First-principles data

Ag2B2SeTe3 [C2] / HSE06 hybrid DFT / formation energy: 0.04 eV atom⁻¹